DFT results

When ZrTaAlC (P-3m1, #164) is calculated with PBEsol, the density ρ is 8.337 g/cm³, the average nearest-neighbor distance is 2.382 Å, the cell length a is 3.181 Å, the unit cell dimension c is 14.14 Å and the average nearest-neighbor distance at the 3-coordinate Zr site is 2.246 Å.
We ran PBE on TiRuV4W2O20 (Pm) (remark: doubtful: the gap is so narrow that the bands may be crossed or inverted) and found that its calculated energy gap is 0.08 eV.
We ran LDA on Cu₂In₂SSe₃ (C2, #5) (ε_biax = +4.5% in the (100) plane, all other strains zero) and found that its average nearest-neighbor distance is 2.424 Å, its distance from selenium to the closest atom in its first coordination shell is 2.454 Å and its distance from Se to its farthest first-shell neighbor is 2.664 Å.
When Pd6Si2Ge (P-62c) is calculated with revTPSS, the D(E) averaged from about 0.4 eV below to about 0.4 eV above EF is 0.206 states/eV per atom.
When LiCuGa₂Se₄ (I-4, #82) is calculated with B3LYP, the calculated minimum direct band gap is 2.413 eV.
When ordered Ga₀.₅Al₀.₅N (P3m1, #156) is calculated with PET-MAD-S 1.6 (machine-learned potential), the ΔHf is -1.16 eV per atom.
When TaWCo6 (P4/mmm) is calculated with PBE, the average volume per atom is 11.8 Å³/atom.
When InAlO3 (P63/mmc) (+1% uniaxial strain along [0001]) is calculated with GW (G₀W₀@PBEsol), the calculated energy gap is 4.08 eV.